First-principles data

gas-phase reaction Zn(C2H5)F → ZnF + C2H5 by ωB97M-V//PBE0-D3(BJ) (remark: not checked against measurements) => reaction enthalpy at 298 K 294.1 kJ/mol
the gas-phase reaction Ti(OMe)3(OiPr) → Ti(OH)(OMe)3 + propene by PBE0-D3(BJ) (remark: not checked against measurements) => reaction enthalpy at 298 K 80.2 kJ/mol, reaction entropy at 298 K and 1 bar 182 J/(mol K)